Calculated properties

DFT (r2SCAN) run on CuLaCaGe (F-43m) finished: energy of formation = -0.49 eV per atom
r2SCAN+U run on Zr2CrNaF11 (C2/m) finished: electrons per atom (filled shells, Cr 3d) = 4.2, band centre from the valence band top (filled shells, Cr 3d) = -1.81 eV, electrons per atom (filled shells, Zr 4d) = 1.5, band centre from the valence band top (filled shells, Zr 4d) = -7.65 eV, electrons per atom (filled shells, F 2p) = 5.6, band centre from the valence band top (filled shells, F 2p) = -6.52 eV
DFT (r2SCAN) run on SmCs3Sb2O6 (P-3m1) finished: hole mass (in the ab plane) = 1.1 m_e, hole mass (along c) = 1.8 m_e
DFT (r2SCAN) run on Al2ZnPd5 (Pbam) finished: states at the Fermi level = 0.22 per eV per atom
DFT (r2SCAN) run on Zr4C3Sb (P63/mmc) finished: absorption of a small sphere in water (400 to 700 nm) = 18 μm²/μm³, absorption of a small sphere in water (700 to 1350 nm) = 6.0 μm²/μm³
DFT (r2SCAN) run on Ta4Zr2C3P3 (C2/c) finished: mean Bader basin volume (Zr) = 11.8 Å³, mean Bader basin volume (Ta) = 12.5 Å³, mean Bader basin volume (C) = 12.6 Å³, mean Bader basin volume (P) = 19.4 Å³
hybrid DFT (HSE06) run on Na2SeO4 (sodium selenate) (Cmcm) finished: calculated band gap = 5.57 eV
hybrid DFT (HSE06) run on CdSeHBr (C2/m) finished: calculated band gap = 3.12 eV
DFT (r2SCAN) run on Cu7Nb6 (R-3m) finished: mean Bader charge (Nb) = 0.62 e, mean Bader charge (Cu) = -0.53 e
r2SCAN+rVV10 run on C20H14ClNO3 (P-1) finished: mean electron mass = 23.00 electron masses
DFT (r2SCAN) run on SnZrHfN (P-6m2) finished: states at the Fermi level per eV per atom of its element (Hf 5d) = 0.57, states at the Fermi level per eV per atom of its element (Zr 4d) = 0.64, states at the Fermi level per eV per atom of its element (Sn 5s) = 0.037, states at the Fermi level per eV per atom of its element (Sn 5p) = 0.20, states at the Fermi level per eV per atom of its element (N 2p) = 0.097
DFT (r2SCAN) run on Fe2CeGeN (Cmcm) finished: magnetisation = 0.14 T, spin polarisation at Fermi level = 43 %